{"formula": "Be2GdKGe2", "sg": "P-3m1, #164", "xc": "DFT-r2SCAN", "largest local moment [μB]": 7.08, "magnetisation μ0M [T]": 0.64, "absolute spin polarisation at the Fermi level [%]": 56, "ferromagnetic stabilization energy relative to the lowest competing magnetic order [meV per magnetic atom]": 0.0}
{"formula": "Mg(O2)2 (magnesium superoxide)", "sg": "I4/mmm, #139", "xc": "r2SCAN+rVV10", "remark": "the magnetic order is undecided", "largest local moment [μB]": 0.33, "magnetisation μ0M [T]": 0.00, "absolute spin polarisation at the Fermi level [%]": 0.0, "ferromagnetic stabilization energy relative to the lowest competing magnetic order [meV per magnetic atom]": -2}
{"formula": "MnCoK2O4", "sg": "I-4, #82", "xc": "r2SCAN+U", "largest local moment [μB]": 3.06, "magnetisation μ0M [T]": 0.00, "absolute spin polarisation at the Fermi level [%]": 100}
{"formula": "WBr2Cl", "sg": "Fddd", "xc": "r2SCAN+U", "largest local moment [μB]": 1.96, "magnetisation μ0M [T]": 0.00, "ferromagnetic stabilization energy relative to the lowest competing magnetic order [meV per magnetic atom]": -5}